monoclinic ZrO2, vacancy-Ti pair (V_O–Ti_Zr), -1 charge state, spin-1/2, at the O site with 3 Zr neighbors at an average distance of 2.09 Å, near-C1 symmetry / DD-PBE0 on HSE06 geometries / integrated spin density summed over all O sites 0.07 electrons / integrated spin density summed over all Ti sites 1.06 electrons / integrated spin density summed over all Zr sites -0.13 electrons